one-shot HSE06 on r²SCAN+rVV10 orbitals and geometries run on a free-standing (111) film of 5 cation layers cut from cubic (Fm-3m) HfO2, bare, held to its symmetry (remark: not checked against measurements; keeps its phase only while its symmetry is held; the k-mesh can miss a band edge) finished: mean IE of the two faces = 7.94 eV, electron affinity χ (two-surface average) = 2.27 eV, computed bandgap (counting any surface states) = 5.67 eV
HSE06 on r²SCAN+rVV10 geometries run on free-standing Hf0.5Zr0.5O2 slab (parent phase: monoclinic P21/c, orientation: (110), cation layers: 8), Hf/Zr alternating plane by plane, ε_xx = ε_yy = +3%, unpassivated (remark: this method missed its lab check; the k-mesh can miss a band edge) finished: ionization energy from the bulk VBM averaged over both surfaces = 6.76 eV
one-shot HSE06 on r²SCAN+rVV10 orbitals and geometries run on a free-standing (101) film of 8 cation layers cut from polar orthorhombic (Pca21) ZrO2, polar axis c, at +3% biaxial strain, with 1 × (OH⁻ added on the positive face and H⁺ added on the negative face) per 39 Å² cell (remark: this method missed its lab check; sensitive to the arrangement of H; the k-mesh can miss a band edge) finished: ionisation energy from the bulk band edge (polarisation's positive face) = 8.18 eV, IP (bulk VBM, P⁻ surface) = 6.62 eV